First-principles data

We ran OFR2 on a substitutional scandium impurity at the lanthanum site (Sc_La) in As₄Co₃La₂Rh [P4̄m2, No. 115] (with 25% scandium) and found that its mean density of states in a window of roughly ±0.4 eV centred on EF is 0.543 states/eV per atom, its DOS spin polarization near EF is 8.61 %, its net spin magnetisation per cell is 1.461 Bohr magnetons and its maximum spin magnetic moment on a single atom is 0.803 Bohr magnetons.
When a neutral vacancy on the gallium sublattice (V_Ga) in CuGaSi₂Sr [I4̄m2, No. 119] (25-atom cell, chemical potentials of the pure elements) is calculated with HSE06 (remark: doubtful: it includes the strain energy of another functional's geometry), the E_f is 0.73 eV.
When a neutral silicon-on-palladium antisite (Si_Pd) (5-fold site) in AlLa₂Pd₃Si₄ [P4̄m2, No. 115] (simulation box of 30 atoms) is calculated with HSE06, the mean density of states in a window of roughly ±0.4 eV centred on EF is 0.250 states/eV per atom.
We ran HSE06 on a (101̄0)-oriented surface of AlSb₂Y₆ [P6̄2m, No. 189] (d_slab = 14.1 Å) and found that its calculated electronic band gap is 0.00 eV.